r2SCAN run on indium gallium oxide (amorphous, 1 In per 1 Ga), O atom (bonded to 3 Ga; 2.45 Å from the defect) at interstitial H (charge -1; as H on metal; nearest metals Ga at 1.7 Å, In at 1.8 Å, Ga at 2.7 Å, In at 3.1 Å and Ga at 3.3 Å) (remark: such values missed their lab check; a learned potential made the glass; usually not the lowest form at this charge; includes a lasting rearrangement of the glass) finished: ¹⁷O quadrupolar coupling constant C_Q = 4.94 MHz, quadrupolar asymmetry parameter η_Q = 0.40
LAK on r²SCAN geometries run on Ga2O3 in the amorphous phase, O atom (bonded to 3 Ga; 3.24 Å from the defect) at an O vacancy (charge 0; the missing O was bonded to 3 Ga; nearest metals Ga at 1.4 Å, Ga at 1.5 Å, Ga at 2.8 Å, Ga at 3.2 Å and Ga at 3.3 Å) (remark: such values missed their lab check; a learned potential made the glass) finished: ¹⁷O quadrupolar coupling constant C_Q = 6.36 MHz
LAK on r²SCAN geometries run on indium gallium oxide (amorphous, 1 In per 5 Ga), O atom (bonded to 3 Ga; 3.91 Å from the defect) at an O vacancy (charge +2; the missing O was bonded to 1 In and 2 Ga; nearest metals Ga at 2.2 Å, Ga at 2.4 Å, Ga at 2.8 Å, Ga at 2.8 Å and In at 2.9 Å) (remark: such values missed their lab check; a learned potential made the glass; the sign means little, as η is near 1) finished: ¹⁷O quadrupolar coupling constant C_Q = 4.44 MHz
LAK on r²SCAN geometries run on gallium zinc oxide (amorphous, 5 Ga per 1 Zn), O atom (bonded to 2 Ga and 1 Zn; 2.30 Å from the defect) at an O vacancy with one H 4.0 Å away (charge +1; as H on metal; the missing O was bonded to 3 Ga; the metals nearest to the vacant site are Ga at 1.7 Å, Ga at 2.1 Å, Ga at 2.4 Å, Ga at 3.0 Å and Ga at 3.4 Å) (remark: such values missed their lab check; a learned potential made the glass; includes a lasting rearrangement of the glass) finished: ¹⁷O quadrupolar coupling constant C_Q = 5.90 MHz